CpH adsorbed on Ni/Si-terminated NiSi(010) (axes b < a < c) by rev-vdW-DF2 → shortest C–Si bond length between adsorbate and surface 1.93 Å, shortest C–Ni bond length between adsorbate and surface 2.17 Å, maximum C–C bond distance in the adsorbate 1.56 Å
SiCH2CHCH2/IrSi(011), Si-terminated, axes b < a < c by rev-vdW-DF2 → shortest C–Si bond length between adsorbate and surface 1.94 Å, shortest Si–Ir bond length between adsorbate and surface 2.47 Å, nearest-neighbor distance from adsorbate Si to surface Si 2.48 Å, C–H bond length in the adsorbate 1.10 Å, maximum C–C bond distance in the adsorbate 1.57 Å, C–Si bond length in the adsorbate 1.93 Å
CH3 adsorbed on bare TiSi2(001), Strukturbericht type C54, coverage 0.64 per nm², intact by rev-vdW-DF2 (remark: the thin slab distorts; the surface is metastable, as it has a lower form) → shortest bond from adsorbate C to surface Si 1.96 Å
CH2OH/CoSi2(110) with mixed Co/Si termination by rev-vdW-DF2 → shortest C–Si bond length between adsorbate and surface 1.93 Å, shortest O–Si bond length between adsorbate and surface 1.96 Å, C–H bond length in the adsorbate 1.10 Å, C–O bond length in the adsorbate 1.49 Å, O–H bond length in the adsorbate 1.00 Å
CH3CH2C on (110)-oriented tetragonal MoSi2 with a mixed Mo/Si terminating layer by rev-vdW-DF2 → shortest C–Si bond length between adsorbate and surface 1.86 Å, shortest C–Mo bond length between adsorbate and surface 2.55 Å, maximum C–C bond distance in the adsorbate 1.53 Å, d_max(C-H) within the adsorbate 1.11 Å
CH3C(CH2)NCCH2 on the Si-terminated (111) surface of NiSi2 by rev-vdW-DF2 → shortest C–Si bond length between adsorbate and surface 1.90 Å, shortest C–Ni bond length between adsorbate and surface 2.24 Å, maximum C–C bond distance in the adsorbate 1.53 Å, d_max(C-N) within the adsorbate 1.38 Å
HCHO adsorbed on Si-terminated TaSi2(10-12) by rev-vdW-DF2 (remark: the surface itself rearranges) → shortest C–Si bond length between adsorbate and surface 1.94 Å, shortest O–Ta bond length between adsorbate and surface 2.10 Å, C–H bond length in the adsorbate 1.10 Å, C–O bond length in the adsorbate 1.44 Å
CH3CH/PtSi(011), Si-terminated, axes b < a < c by rev-vdW-DF2 → shortest C–Si bond length between adsorbate and surface 1.82 Å, shortest C–Pt bond length between adsorbate and surface 2.41 Å, C–H bond length in the adsorbate 1.10 Å, length of the C–C bond in the adsorbed state 1.50 Å
CH3CHCHC adsorbed on Si-terminated ZrSi2(021) (axes c < a < b) by rev-vdW-DF2 → shortest C–Si bond length between adsorbate and surface 1.87 Å, shortest C–Zr bond length between adsorbate and surface 2.34 Å, maximum C–C bond distance in the adsorbate 1.53 Å, d_max(C-H) within the adsorbate 1.11 Å
CH2C(C)CH adsorbed on CsCl-type RuSi(110) with Ru/Si termination by rev-vdW-DF2 → shortest C–Si bond length between adsorbate and surface 1.82 Å, shortest C–Ru bond length between adsorbate and surface 2.07 Å, maximum C–C bond distance in the adsorbate 1.47 Å, d_max(C-H) within the adsorbate 1.10 Å